First-principles data

We ran HISS on an N dangling bond (backed by two Si and one Ga) with O in place of the N near the interface of Si3N4 on the polar faces of GaN (1.4 Å into the amorphous Si3N4 from interface 1, the Ga face, (0001), of GaN against Si3N4) (remark: one site in one model; the defect moves or rebonds away from this site; not checked against measurements) and found that its passivation energy relative to molecular O2 and N2, EF at GaN mid-gap, negative when exothermic is -3.29 eV.

When O replacing a dangling-bond N atom whose back-bonds go to two Si and one Ga, near an interface of Si3N4 on polar Al0.25Ga0.75N (1.3 Å into the amorphous Si3N4 from interface 1, the metal face, (0001), of Al0.25Ga0.75N against Si3N4) is calculated with HISS (remark: one site in one model; not checked against measurements), the passivation energy relative to molecular O2 and N2, EF at Al0.25Ga0.75N mid-gap, negative when exothermic is -3.45 eV.